{"formula": "rhombohedral ZnCN2", "sg": "#166", "xc": "r2SCAN+D3(BJ)", "median energy of the optical transitions [eV]": 7.354}